First-principles data

HSE06 ΔSCF on r²SCAN+rVV10 geometries predicts that a C atom (bonded to 3 H and N; one of 2 alike) of intact adsorbed HNMe2 on fluorinated monoclinic HfO2(-111), with 18.3 F per nm² (coverage 0.76 per nm²) (remark: its lab check passed, but had no case like this; the surface is metastable, as it has a lower form; a bond of the surface opens) has a C 1s binding energy (referenced to the vacuum level of the adsorbate-free surface, calibrated to one measured line) of 291.68 eV.
r2SCAN meta-GGA predicts that Ta diffusion along the (11-23)[1-100] symmetric tilt grain boundary in hcp Ru (remark: this method missed its lab check) has an E_m of the substitutional Ta–Ru vacancy pair along [1-100] of 1.74 eV and an E_m of the substitutional Ta–Ru vacancy pair along [11-2-2] of 1.74 eV.
HISS predicts that interstitial hydrogen close to the interface of o-Hf0.5Zr0.5O2(100) with amorphous SiO2 (6.4 Å into the amorphous SiO2 from interface 1, bonded to 1 O at charge +1, bonded to 1 Si at charge -1, Fermi level at the VBM of orthorhombic Hf0.5Zr0.5O2, against H2 molecules) (remark: one site in one model; not checked against measurements) has a formation energy of the defect with charge q = +1 of -3.13 eV.
HSE06-D3(BJ)//r²SCAN+rVV10 with a ωB97M-V cluster correction gives the etch step (*GeH)(*Si)2Si(OH) + H2O(g) + H2O(g) → (*GeH)(*Si)Si(OH)2 + *SiH + H2O(g) (H2O breaking the Si-Si back bond, with a second H2O as the proton's relay) on H-covered Si0.5Ge0.5(100) surface (2×1, 1 H on each dimer atom) (Si site, nearest neighbors before the step: O 1.66 Å, Si 2.35 Å, Si 2.36 Å, Ge 2.47 Å, bond broken: 2.36 Å, cell area: 1.22 nm²) (remark: r2SCAN+rVV10 missed its lab check on barriers; one random arrangement of the alloy) a ΔE‡ relative to the adsorbed reactants of 1.70 eV, an E(TS) − E(separated reactants) of 0.82 eV and a reverse barrier from the adsorbed products of 1.72 eV.
r2SCAN meta-GGA gives interstitial W in amorphous GeS2 (in charge state 0, mean value across supercells) (remark: a learned potential made the glass; the guest binds to a flaw of the glass in some cells) a Bader charge of W in the initial-state minimum before the hop of 1.81 e, a total spin moment at the initial state (IS) of the hop of 0.0 μB, a distance between W and the closest neighboring atom in the initial configuration for migration of 2.17 Å and a host strain energy at the start of the migration path of 7.25 eV.
rev-vdW-DF2 predicts that the band of the antisymmetric deformation of CH3 bonded to Si (4 modes per cell) at the reacting site after the step O-H* + SiMe3(NC4H8) → O-SiMe2(NC4H8)* + CH4 on a-SiO2 with 4.1 surface OH sites per nm² (supercell cross-section 1.5 nm²) (remark: such values missed their lab check in r2SCAN+rVV10; one small patch, and a learned potential made the glass; the product may have lower forms) has an intensity-weighted band centre (harmonic) of 1404 cm-1.
r²SCAN on HSE06 geometries gives C on O's site next to C on O's site in alpha-Al2O3 (R-3c) (charge 0, spin 1, about C1 symmetry, nucleus: Al with 5 O at 1.86 to 2.06 Å, 3.28 Å from the atom with the most spin) (remark: the isotropic part lacks core polarization) a ²⁷Al Fermi contact coupling A_iso of 31.9 MHz and a ²⁷Al dipolar hyperfine coupling b (A_∥ = a_iso + 2b) of 4.06 MHz.
HSE06 ΔSCF on r²SCAN+rVV10 geometries predicts that a surface O atom (bonded to 5 Mg, and to B of the adsorbate; 0.2 Å above the adsorbate-free surface's top heavy atom) beside intact adsorbed BF3 on clean MgO(100) (surface coverage 0.71 nm⁻²) (remark: its lab check passed, but had no case like this) has an O 1s binding energy (referenced to the vacuum level of the adsorbate-free surface, calibrated to one measured line) of 535.76 eV and an O 1s chemical shift referenced to the substrate's own O 1s line of 2.06 eV.